With B2GP-PLYP-D3(BJ)//ωB97X-D3(BJ), we obtain for the gas-phase dissociative electron attachment e⁻ + NbCl4(OSiMe3) → NbCl4⁻ + OSiMe3 (remark: not checked against measurements) a 0 K thermochemical threshold energy of 1.83 eV. With r²SCAN-D4//ωB97X-D3(BJ), we obtain for the gas-phase dissociative ionization e⁻ + TaCl3(OiPr)2 → TaCl2(OiPr)2 + Cl⁺ + 2 e⁻ (remark: not checked against measurements) a 0 K thermochemical threshold energy of 17.35 eV. Calculations on Mn(OH)(hfac) + e⁻ → Mn(OH) + hfac⁻ (gas-phase DEA) (hfac: hexafluoroacetylacetonato) with B2GP-PLYP-D3(BJ)//ωB97X-D3(BJ) (remark: not checked against measurements) yield a 0 K thermochemical threshold energy of 0.72 eV. With CCSD(T)//ωB97X-D3(BJ), we obtain for the gas-phase ion-pair formation e⁻ + Sn(allyl)Cl3 → Sn(allyl)Cl2⁺ (rearranged) + Cl⁻ + e⁻ (remark: not checked against measurements) a 0 K thermochemical threshold energy of 7.34 eV. Calculations on the gas-phase dissociative ionization e⁻ + TePh2 → TePh + Ph⁺ + 2 e⁻ with PBE0-D3(BJ)//ωB97X-D3(BJ) (remark: not checked against measurements) yield a 0 K thermochemical threshold energy of 10.87 eV. With r²SCAN-D4//ωB97X-D3(BJ), we obtain for the gas-phase dissociative electron attachment e⁻ + Zr(NHtBu)(OMe)3 → Zr(OMe)3 + NHtBu⁻ (remark: not checked against measurements) a 0 K thermochemical threshold energy of 3.14 eV. Calculations on the gas-phase ion-pair formation e⁻ + GeCl3(O2CH) → GeCl2(O2CH)⁺ + Cl⁻ + e⁻ with CCSD(T)//ωB97X-D3(BJ) (remark: not checked against measurements) yield a 0 K thermochemical threshold energy of 7.86 eV. With PBE0-D3(BJ)//ωB97X-D3(BJ), we obtain for the gas-phase ion-pair formation e⁻ + S(OH)(OtBu) → S(OH)⁻ + OtBu⁺ (rearranged) + e⁻ (remark: not checked against measurements) a 0 K thermochemical threshold energy of 7.13 eV. With PBE0-D3(BJ)//ωB97X-D3(BJ), we obtain for the gas-phase ion-pair formation e⁻ + La(NH2)(NMe2)2 → La(NH2)(NMe2)⁺ + NMe2⁻ + e⁻ (remark: not checked against measurements) a 0 K thermochemical threshold energy of 7.64 eV. Calculations on the gas-phase DEA channel ZrCl3(NCO) + e⁻ → ZrCl3 + NCO⁻ with CCSD(T)//ωB97X-D3(BJ) (remark: not checked against measurements) yield a 0 K thermochemical threshold energy of 1.48 eV. With ωB97M-V//ωB97X-D3(BJ), we obtain for the gas-phase dissociative ionization e⁻ + V(O)Et3 → VEt3 + O⁺ + 2 e⁻ (remark: not checked against measurements) a 0 K thermochemical threshold energy of 20.00 eV. Calculations on the Fe(CO)3⁻/Fe(CO)3(py) DEA channel (gas phase, intact pyridine as the neutral fragment) (py: pyridine) with PBE0-D3(BJ)//ωB97X-D3(BJ) (remark: not checked against measurements; a ground state's spin is unsure) yield a 0 K thermochemical threshold energy of -0.20 eV.